Simulation summary

r²SCAN run on amorphous InGaZnO4, Zn atom (bonded to 5 O; 3.67 Å from the defect) at an O vacancy (charge 0; the missing O was bonded to 2 In and 2 Ga; nearest metals In at 1.6 Å, Ga at 2.0 Å, Ga at 2.4 Å, In at 2.6 Å and Zn at 2.9 Å) (remark: such values missed their lab check; a learned potential made the glass) finished: quadrupole coupling C_Q of ⁶⁷Zn = 20.4 MHz, field-gradient asymmetry η = 0.29